compound; system; functional; remark; result
amorphous oxide with a metal composition of In:Ga:Zn = 2:1:2; "O atom (bonded to 2 In and 1 Zn; 3.45 Å from the defect) at an O vacancy (charge +2; the missing O was bonded to 3 In and 1 Zn; nearest metals In at 2.1 Å, Zn at 2.1 Å, In at 2.3 Å, In at 2.7 Å and In at 3.3 Å)"; r²SCAN; "such values missed their lab check; a learned potential made the glass"; "¹⁷O QCC (C_Q) 5.13 MHz; asymmetry parameter η of the electric field gradient tensor 0.43"
amorphous oxide with a metal composition of In:Ga:Zn = 1:4:1; "O atom (bonded to 3 Ga; 3.08 Å from the defect) at interstitial H (charge -1; as a hydroxyl; nearest metals Ga at 2.4 Å, Ga at 2.5 Å, Ga at 2.9 Å, In at 3.1 Å and Ga at 3.3 Å)"; HSE06 on r²SCAN geometries; "such values missed their lab check; a learned potential made the glass; metals trap two of the electrons, and in HSE06 such forms are almost never as stable as charge +1"; ¹⁷O QCC (C_Q) -4.10 MHz
amorphous InGaZnO4; "O atom (bonded to 1 In and 2 Ga; 3.48 Å from the defect) at interstitial H (charge -1; as a hydroxyl; nearest metals Zn at 2.4 Å, Ga at 2.5 Å, Ga at 2.7 Å, Zn at 2.9 Å and Zn at 2.9 Å)"; r²SCAN; "such values missed their lab check; a learned potential made the glass; it may ionize in a larger cell; metals trap two of the electrons, and in HSE06 such forms are almost never as stable as charge +1"; "¹⁷O QCC (C_Q) 5.07 MHz; asymmetry parameter η of the electric field gradient tensor 0.38"
amorphous ternary oxide containing gallium and zinc in a mole ratio of 5 to 1; O atom (bonded to 3 Ga and 1 Zn at 1.88 to 2.16 Å), defect-free, quenched sample 1; HSE06 on r²SCAN geometries; "such values missed their lab check; a learned potential made the glass"; ¹⁷O QCC (C_Q) 2.94 MHz
amorphous oxide with a metal composition of In:Ga:Zn = 3:1:2; "O atom (bonded to 1 In and 2 Ga; 3.95 Å from the defect) at interstitial H (charge -1; as a hydroxyl; nearest metals Zn at 2.5 Å, Ga at 2.6 Å, Zn at 2.6 Å, Zn at 2.6 Å and In at 2.7 Å)"; r²SCAN; "such values missed their lab check; a learned potential made the glass; it may ionize in a larger cell; metals trap two of the electrons, and in HSE06 such forms are almost never as stable as charge +1; includes a lasting rearrangement of the glass"; "¹⁷O QCC (C_Q) 6.16 MHz; asymmetry parameter η of the electric field gradient tensor 0.18"
amorphous oxide with a metal composition of In:Ga:Zn = 3:2:1; "O atom (bonded to 1 In, 1 Ga and 1 Zn; 2.80 Å from the defect) at interstitial H (charge -1; as a hydroxyl; nearest metals Zn at 2.3 Å, Ga at 2.5 Å, In at 2.7 Å, In at 2.7 Å and In at 2.7 Å)"; r²SCAN; "such values missed their lab check; a learned potential made the glass; it may ionize in a larger cell; metals trap two of the electrons, and in HSE06 such forms are almost never as stable as charge +1; includes a lasting rearrangement of the glass"; "¹⁷O QCC (C_Q) 4.58 MHz; asymmetry parameter η of the electric field gradient tensor 0.48"
amorphous ternary oxide containing indium and gallium in a mole ratio of 3 to 1; "O atom (neighbours In at 2.13 Å (which has 6 O), In at 2.17 Å (6 O), In at 2.26 Å (6 O), In at 2.39 Å (5 O); 3.6 Å from the defect) at interstitial H (charge -1; as H on metal; nearest metals In at 1.9 Å, In at 2.0 Å, Ga at 3.0 Å, In at 3.1 Å and In at 3.4 Å)"; LAK on r²SCAN geometries; "such values missed their lab check; a learned potential made the glass; usually not the lowest form at this charge; includes a lasting rearrangement of the glass; the sign means little, as η is near 1"; "¹⁷O QCC (C_Q) -2.14 MHz; asymmetry parameter η of the electric field gradient tensor 0.92"
amorphous oxide with a metal composition of In:Ga:Zn = 1:2:1; O atom (bonded to 1 In, 2 Ga and 1 Zn at 1.86 to 2.37 Å), defect-free, quenched sample 3; HSE06 on r²SCAN geometries; "such values missed their lab check; a learned potential made the glass"; ¹⁷O QCC (C_Q) 4.31 MHz